Computed values

| compound | space group | method | ΔEf [eV/atom] |
|---|---|---|---|
| ScTiN₂ | P4/mmm | DFT-r2SCAN | -2.03 |
| Pt2SiP2Se | Pca21 | r²SCAN+rVV10 | -0.72 |
| Cs₈Fe₈SnSi₁₅O₄₈ | P1 | r²SCAN+U | -2.61 |
| Y₅Ni₂Br₂ | I4/mcm | DFT-r2SCAN | -0.65 |
| NaNd₂Co₂Si₂ | I4/mmm | r²SCAN+rVV10 | -0.53 |
| Cs₂InRhTe₂Se₂ | R-3m | DFT-r2SCAN | -0.87 |
| TaNi₂ | I4/mmm | DFT-PBEsol | -0.35 |
| Zn5Ga16Sn3As24 | P2 | DFT-r2SCAN | -0.37 |